Calculated properties

zinc-blende SiGe (space group F-43m), (110) surface, 15.7 Å film, hydrogen-capped
functional: DFT (r2SCAN)
z_max − z_min of the non-H nuclei in the slab: 13.67 Å
shortest distance between non-H atoms: 2.383 Å

wurtzite silicon carbide, (10-10)-oriented surface, 10.7 Å layer with hydrogen surface passivation
functional: DFT (PBEsol)
z_max − z_min of the non-H nuclei in the slab: 8.834 Å
shortest distance between non-H atoms: 1.872 Å

diamond-cubic germanium, (311)-oriented surface, 3.5 Å layer with hydrogen surface passivation
functional: DFT (PBE)
z_max − z_min of the non-H nuclei in the slab: 2.081 Å
shortest distance between non-H atoms: 2.441 Å

c-silicon, (001)-oriented surface, 10.9 Å layer with hydrogen surface passivation
functional: DFT (PBEsol)
z_max − z_min of the non-H nuclei in the slab: 9.463 Å
shortest distance between non-H atoms: 2.342 Å